Simulation summary

When Ca(OH)2 (space group P-3m1) is calculated with HSE, the calculated minimum direct energy gap is 6.13 eV.
When Al3O3(BO3) (space group P-1) is calculated with HSE, the calculated minimum direct energy gap is 7.09 eV, the mass density is 3.48 g/cm³ and the formation energy with respect to competing phases is 100 meV atom⁻¹.